First-principles data

Calculations on InNbF6 in No. 225 with AM05 yield a lowest zone-centre optic mode frequency (negative when imaginary) of -25.19 1/cm.
With DFT-HSE06, we obtain for CaSnO3 in R-3 (-2% uniaxial strain along [11-20]) a lowest zone-centre optic mode frequency (negative when imaginary) of 158.4 1/cm.
With HSE06+D3, we obtain for Y2SSe2 in No. 166 (at the lattice parameters of Bi2SSe2) a lowest zone-centre optic mode frequency (negative when imaginary) of 53.08 1/cm.
With DFT-r2SCAN, we obtain for ordered BaSr0.5Ca3.5Mg in No. 107 a lowest zone-centre optic mode frequency (negative when imaginary) of 44.45 1/cm.
Calculations on TaPt in No. 51 (+2% uniaxial strain parallel to [001]) with MACE-MPA-0 (machine-learned potential) yield a lowest zone-centre optic mode frequency (negative when imaginary) of 32.39 1/cm.
With PET-OMat-S (machine-learned potential), we obtain for ordered Ga0.5Al0.5S in No. 62 a lowest zone-centre optic mode frequency (negative when imaginary) of 35.52 1/cm, a lattice thermal conductivity at 300 K, averaged over x, y and z of 1.758 W/mK and a directionally averaged lattice thermal conductivity at 300 K without isotope scattering of 1.768 W/mK.
Calculations on MgPt3Ag2 in No. 164 with DFT-r2SCAN yield a lowest zone-centre optic mode frequency (negative when imaginary) of 62.23 1/cm.
With DFT-PBEsol, we obtain for SrTiP2O8 in No. 147 a lowest zone-centre optic mode frequency (negative when imaginary) of 45.99 1/cm, an average electronic part of the relative permittivity of 3.801, an orientationally averaged refractive index in the long-wavelength limit of 1.950 and a refractive index difference ne − no of -0.064.
With DFT-r2SCAN, we obtain for Al6N5As in No. 157 a lowest zone-centre optic mode frequency (negative when imaginary) of 182.0 1/cm.
Calculations on WRuCoPt in No. 47 (at the lattice parameters of WRuCoNi) with DFT-PBEsol yield a lowest zone-centre optic mode frequency (negative when imaginary) of 110.4 1/cm.
Calculations on Ni2PtPd in No. 123 with EAM (force field) yield a lowest zone-centre optic mode frequency (negative when imaginary) of 119.7 1/cm.
With DFT-HSE06, we obtain for Sc2SbO2 in No. 139 a lowest zone-centre optic mode frequency (negative when imaginary) of 59.49 1/cm.
Calculations on Zn4SeSPo2 in I-4 (+3% uniaxial strain along [110], other dimensions held) with DFT-PBEsol yield a lowest zone-centre optic mode frequency (negative when imaginary) of 50.20 1/cm.
With DFT-r2SCAN, we obtain for VNbWC3 in I4mm (+1.5% uniaxial strain along [100]) a lowest zone-centre optic mode frequency (negative when imaginary) of 131.6 1/cm.
With DFT-r2SCAN, we obtain for YTi2Mn3 in No. 123 (remark: doubtful) a lowest zone-centre optic mode frequency (negative when imaginary) of 69.78 1/cm.
With DFT-PBEsol, we obtain for ordered RhZn0.5Mg0.5 in No. 123 a lowest zone-centre optic mode frequency (negative when imaginary) of 140.2 1/cm, an ab-plane electron-phonon resistivity at 300 K of 6.537 uOhm cm, a c-axis electron-phonon resistivity at 300 K of 7.946 uOhm cm, an electron-phonon coupling constant λ of 0.226 and an electronic mean free path ℓ at 300 K of 12.94 nm.